Formula, Case, Method, Remark, Result
amorphous HfO2 with 6.7 OH per 100 Å² of surface, "reaction O-[C4H12NSi]* + MoO2Cl2 → O-MoOCl2(O[C4H12NSi])* at a full inhibitor layer of bis(dimethylamino)dimethylsilane (bound by SiMe2(NMe2)2 + H* → SiC4H12N* + C2H7N; 1.7 per nm²), 1.19 nm² cell", optB88-vdW//r2SCAN+rVV10, not checked against measurements; one patch of a glass that a learned potential made, "reaction energy before product desorption, relative to the separated reactants -1.14 eV"
clean (100) surface of TiN, "(ethylcyclopentadienyl)(pyrrolyl)ruthenium adsorbed, 1.16 nm² cell", transition-state theory on optB88-vdW//r2SCAN+rVV10, "not checked against measurements; a lower, reacted state exists", Arrhenius activation energy for molecular desorption (250 °C) 1.58 eV; decadic logarithm of the molecular desorption rate constant in s⁻¹ at 150 °C -0.5; decadic logarithm of the molecular desorption rate constant in s⁻¹ at 250 °C 3.1; decadic logarithm of the molecular desorption rate constant in s⁻¹ at 350 °C 5.5; decadic logarithm of the molecular desorption rate constant in s⁻¹ at 450 °C 7.2
clean W(110) surface, "reaction Hf(NMe2)4 → C8H23HfN4* + H* (by C-H scission; Hf(NMe2)4 = tetrakis(dimethylamido)hafnium) at a full inhibitor layer of phenol (bound by phenol → C6H5O* + ½ H2; 2.7 per nm²), less one molecule per cell,, 1.48 nm² cell", r2SCAN+rVV10, an unconfirmed saddle, interatomic distance between the reacting carbon and hydrogen atoms at the transition state 1.78 Å; interatomic distance between the reacting hydrogen and tungsten atoms at the transition state 1.92 Å; interatomic distance between the reacting carbon and tungsten atoms at the transition state 3.13 Å
clean tetragonal W2N(001) with a β-Mo2N-type structure, "reaction MoCl5 → MoCl3* + Cl* + Cl* (in which further bonds part too), 1.46 nm² cell, gas at 10 Pa", transition-state theory on optB88-vdW//r2SCAN+rVV10, r2SCAN+rVV10 missed its lab check on sticking probabilities; its electronic state is in doubt; other bonds change too; the slab has a lower form, common logarithm of the rate coefficient for the reverse process (per second) at 250 °C 5.7
amorphous MoO3 with 4.1 OH/nm² (model of the native oxide on Mo), "reaction Ru(tmm)(CO)3 → Ru(tmm)(CO)2* + CO (Ru(tmm)(CO)3 = tricarbonyl(trimethylenemethane)ruthenium) at a full inhibitor layer of 3-hexyne (bound by hexyne + H* → C6H11*; 2.7 per nm²), 1.46 nm² cell", r2SCAN+rVV10, not checked against measurements; an unconfirmed saddle; one patch of a glass that a learned potential made, "change in transition-state energy on inhibition, inhibited minus uninhibited, most favourable site on each surface 0.62 eV"
α-cristobalite SiO2(101) with 4.9 OCH3 per nm², "reaction OMe* + HfCl4 → Cl* + HfCl3(OMe), 1.63 nm² cell, gas at 10 Pa", transition-state theory on r2SCAN+rVV10, this method missed its lab check on sticking probabilities, "common logarithm of the net per-site reaction rate in s⁻¹ at 150 °C, competition from other reactions ignored -6.6; common logarithm of the net per-site reaction rate in s⁻¹ at 250 °C, competition from other reactions ignored -5.7; common logarithm of the net per-site reaction rate in s⁻¹ at 350 °C, competition from other reactions ignored -5.1; common logarithm of the net per-site reaction rate in s⁻¹ at 450 °C, competition from other reactions ignored -4.6"
clean Ru(0001) surface, "Co(CO)3(NO) adsorbed, 1.01 nm² cell", r2SCAN+rVV10, -, "shortest adsorbate–surface C–Ru distance (C of the adsorbate, Ru of the surface) 2.04 Å; shortest adsorbate–surface N–Ru distance (N of the adsorbate, Ru of the surface) 2.03 Å; shortest adsorbate–surface Co–Ru distance (Co of the adsorbate, Ru of the surface) 2.47 Å; adsorption-induced elongation of the molecule's longest-stretched Co-N bond 20 %; sum of the Bader net atomic charges over the adsorbed molecule -1.60 e"
"bare cubic TaN(100), distorted", "reaction [C2H3O2]* + MoO2Cl2 → Cl* + [C2H3O2]MoO2Cl* at a full inhibitor layer of acetic acid (bound by AcOH → C2H3O2* + ½ H2; 5.2 per nm²), 1.54 nm² cell", r2SCAN+rVV10, an unconfirmed saddle; the ideal slab's distortion is peculiar to this cell, net Bader charge of the reacting Ta atom at the TS 2.38 e; net Bader charge of the reacting O atom at the TS -1.28 e; net Bader charge of the reacting Mo atom at the TS 2.26 e; net Bader charge of the reacting Cl atom at the TS -0.60 e